DFT results

Formula; Space group; Method; Result
SrCdSbH; P3m1; r2SCAN; formation energy -0.66 eV/atom
LiSrCoF₆; P2₁/c; r2SCAN+U; formation energy -3.10 eV/atom
MgCr₂B₆; Immm; r2SCAN; resistivity times mean free path along worst axis 25.4 ×10⁻¹⁶ Ω m²
CaBr2·4H2O; P-1; r2SCAN; r2SCAN gap without the coupling 5.11 eV